bare W(110), reaction [C7H5O2]* + Hf(NMe2)4 → NMe2* + [C7H5O2]Hf(NMe2)3* (Hf(NMe2)4 = tetrakis(dimethylamido)hafnium) at a full inhibitor layer of benzoic acid (bound by PhCOOH → C7H5O2* + ½ H2; 2.0 per nm²), 1.48 nm² cell, gas at 10 Pa by transition-state theory on r²SCAN+rVV10 (remark: not checked against measurements; with estimated vibrations) -> lg(A/s⁻¹) for the forward reaction of the adsorbed reactant, T = 250 °C 8.5, log10 of the forward rate constant from the adsorbed state (s⁻¹) at 250 °C -14.0
pristine (100) surface of TiN, reaction Mo(CO)6 → Mo(CO)5* + CO* at a full inhibitor layer of trimethoxy(propyl)silane (bound by Si(nPr)(OMe)3 → SiC5H13O2* + CH3O*; 1.7 per nm²), at a gas pressure of 10 Pa, in a 1.78 nm² simulation cell by transition-state theory on r²SCAN+rVV10 (remark: not checked against measurements; an unconfirmed saddle; with estimated vibrations) -> lg(A/s⁻¹) for the forward reaction of the adsorbed reactant, T = 250 °C 13.1, log10 of the forward rate constant from the adsorbed state (s⁻¹) at 250 °C 5.1